{"formula": "Sn3Ge5", "sg": "P-4m2", "case": "+1.5% biaxial strain in the (110) plane, other dimensions held", "xc": "rSCAN", "density of states N(E) averaged over approximately EF ± 0.2 eV [states/eV per atom]": 0.038}
{"formula": "Al3Cu2Pt", "sg": "Cmmm", "xc": "r2SCAN", "density of states N(E) averaged over approximately EF ± 0.2 eV [states/eV per atom]": 0.248}
{"formula": "Fe5As", "sg": "Cmmm", "xc": "PBEsol", "density of states N(E) averaged over approximately EF ± 0.2 eV [states/eV per atom]": 0.863, "spin polarisation near the Fermi level [%]": 10.83, "Voigt–Reuss–Hill shear modulus [GPa]": 81.12, "Hill Young's modulus EH [GPa]": 212.8, "largest local magnetic moment (spin contribution) [μB]": 2.345, "VRH Poisson's ratio": 0.312}
{"formula": "AgAlSrZn2", "sg": "Imm2", "xc": "vdW-DF3-opt2", "density of states N(E) averaged over approximately EF ± 0.2 eV [states/eV per atom]": 0.526}
{"formula": "Ta2Ti2GeSi", "sg": "P4mm", "case": "+2.25% shear strain between [110] and [001]", "xc": "OFR2", "density of states N(E) averaged over approximately EF ± 0.2 eV [states/eV per atom]": 0.536, "strain energy per atom [meV/atom]": 1.887, "shearing stress [GPa]": 1.683}
{"formula": "Ba3La", "sg": "Pmm2", "case": "on the lattice of Ba3Sr", "xc": "r2SCAN", "density of states N(E) averaged over approximately EF ± 0.2 eV [states/eV per atom]": 2.040, "direction-averaged Drude plasma frequency [eV]": 1.789, "ρ0λ averaged over transport directions [10⁻¹⁶ Ω m²]": 32.78}
{"formula": "CMoTi2", "sg": "C2/m", "xc": "PBEsol", "density of states N(E) averaged over approximately EF ± 0.2 eV [states/eV per atom]": 0.721, "average Fermi velocity [10⁵ m/s]": 3.246, "Voigt–Reuss–Hill shear modulus [GPa]": 38.43, "Hill Young's modulus EH [GPa]": 108.3, "direction-averaged Drude plasma frequency [eV]": 4.741, "ρ0λ averaged over transport directions [10⁻¹⁶ Ω m²]": 9.554}
{"formula": "FeGa", "sg": "Pm-3m", "xc": "r²SCAN+rVV10", "density of states N(E) averaged over approximately EF ± 0.2 eV [states/eV per atom]": 0.985, "average Fermi velocity [10⁵ m/s]": 3.661, "spin polarisation near the Fermi level [%]": -72.22, "largest local magnetic moment (spin contribution) [μB]": 2.400}
{"formula": "NbTaW2", "sg": "C2/m", "xc": "HSE06", "density of states N(E) averaged over approximately EF ± 0.2 eV [states/eV per atom]": 0.669, "average Fermi velocity [10⁵ m/s]": 6.742}
{"formula": "CGeNbZr", "sg": "P-3m1", "xc": "HSE06", "density of states N(E) averaged over approximately EF ± 0.2 eV [states/eV per atom]": 0.282}
{"formula": "Al2IrPt", "sg": "I-4m2", "xc": "vdW-DF", "density of states N(E) averaged over approximately EF ± 0.2 eV [states/eV per atom]": 0.459, "average Fermi velocity [10⁵ m/s]": 5.188}
{"formula": "Ru2VZn", "sg": "P4/mmm", "case": "at 8 GPa", "xc": "r2SCAN", "density of states N(E) averaged over approximately EF ± 0.2 eV [states/eV per atom]": 0.615, "average Fermi velocity [10⁵ m/s]": 3.817}
{"formula": "AuBa2CuO4", "sg": "P4/mmm", "xc": "PBEsol+D3(BJ)", "density of states N(E) averaged over approximately EF ± 0.2 eV [states/eV per atom]": 0.726, "largest local magnetic moment (spin contribution) [μB]": 0.000}
{"formula": "Ru2Ta", "sg": "P-6m2", "xc": "HSE06", "density of states N(E) averaged over approximately EF ± 0.2 eV [states/eV per atom]": 0.703}
{"formula": "BaCu2In", "sg": "R-3m", "case": "on the lattice of BaPt2In", "xc": "HSE06", "density of states N(E) averaged over approximately EF ± 0.2 eV [states/eV per atom]": 0.581, "average Fermi velocity [10⁵ m/s]": 5.252}
{"formula": "SrRh3Zn2", "sg": "P6/mmm", "xc": "PBEsol", "density of states N(E) averaged over approximately EF ± 0.2 eV [states/eV per atom]": 1.093, "Voigt–Reuss–Hill shear modulus [GPa]": 55.64, "Hill Young's modulus EH [GPa]": 146.4, "elastic stiffness constant C11 [GPa]": 188.5, "elastic stiffness constant C12 [GPa]": 99.73, "elastic stiffness constant C13 [GPa]": 92.87}